r2SCAN+rVV10 run on bilayer of GaSe-type In2SeTe (Se-In-In-Te from the bottom) on GaSe-type In2SeTe (Te-In-In-Se from the bottom) in AbbA AccA stacking, sites lettered from the bottom, anions in capitals (remark: not checked against measurements) finished: energy relative to AbbA BaaB stacking = 102.03 meV per unit cell, interlayer spacing between the facing atomic planes = 3.919 Å
r2SCAN+rVV10 run on bilayer of GaSe-type GaInS2 (S-Ga-In-S from the bottom) on GaSe-type GaInS2 (S-In-Ga-S from the bottom) with its upper layer shifted 5/6 of the cell's long diagonal from AbbA AccA stacking, sites lettered from the bottom, anions in capitals, AbbA BaaB is at 1/3 (remark: not checked against measurements) finished: energy relative to AbbA BaaB stacking = 49.13 meV per unit cell, interlayer spacing between the facing atomic planes = 3.538 Å
r2SCAN+rVV10 run on AbbA CbbC bilayer of GaSe-type Ga2SeTe with an Te/Te interface, atomic planes Se-Ga-Ga-Te-Te-Ga-Ga-Se from the bottom, sites lettered from the bottom, anions in capitals (remark: not checked against measurements) finished: energy relative to AbbA BaaB stacking = 10.09 meV per unit cell, interlayer spacing between the facing atomic planes = 3.621 Å, interlayer shear mode of rigid layers = 11.2 cm-1, interlayer breathing mode of rigid layers = 21.3 cm-1